Calculated properties

Formula & Symmetry & System & Method & Remark & Zero phonon line (hole capture at charge -1) [eV] & Relaxation energy (hole capture at charge -1) [eV] & Mean phonon energy (hole capture at charge -1) [meV] & Lower bound on the Huang Rhys factor (hole capture at charge -1) & Classical barrier to nonradiative capture (hole capture at charge -1) [eV] & Emission peak if radiative (hole capture at charge -1) [eV] \\
\hline
rosiaite-type CaSb$_2$O$_6$ & - & Fe on the Sb site & r²SCAN with HSE06 band edges & further charges may be stable & 2.97 & 0.69 & 64 & 10.7 & 1.90 & 2.28 \\
beta-GaS & P63/mmc & S vacancy & r²SCAN+rVV10 with HSE06 band edges & - & 1.64 & 0.43 & 24 & 18.0 & 0.87 & 1.22 \\